Computed values

compound & space group & case & method & remark & surface energy γ [J/m²] \\
\hline
CoB(010) surface & Cmcm & 14.3 Å film & PBEsol & - & 2.90 \\
tetragonal WSi2 & I4/mmm & (110) surface, 6.9 Å film & PBE & - & 2.26 \\
Ag3PS4 & Pmn21 & (100) surface, 11.3 Å film & PET-OMAD-S+D3(BJ) (machine-learned potential) & - & 0.68 \\
Ta2O5 & Pmmn & (010) surface, 19.5 Å film & PBEsol & - & 0.74 \\
CdIn2(001) surface & C2/m & 7.6 Å film & PBEsol & - & 0.44 \\
layered perovskite Sr2VO4(001) surface & - & 6.4 Å film & MACE-MPA-0 (machine-learned potential) & - & 0.61 \\
TiV4Si3(101) surface & I4/mcm & 4.2 Å film & LDA & doubtful: it includes the strain energy of another functional's geometry & 2.41 \\
TiW(100) surface & Cmmm & 7.9 Å film & PBEsol & - & 2.84 \\